{"formula": "GeSi4C", "sg": "Imm2, #44", "case": "(010) surface, 3.7 Å thick film", "xc": "PET-OMat-S (machine-learned potential)", "surface energy γ [J/m²]": 1.02}
{"formula": "CaFeCoP2", "sg": "I-4m2, #119", "case": "(100) surface, 5.7 Å thick film", "xc": "PET-OMat-S (machine-learned potential)", "surface energy γ [J/m²]": 1.49}